Computed values

[SevenNet-l3i5 (machine-learned potential)] tetragonal Sr2TiNbO6 (P4/mmm, no. 123): lowest zone-center optical phonon frequency (negative if imaginary) = 74.81 cm-1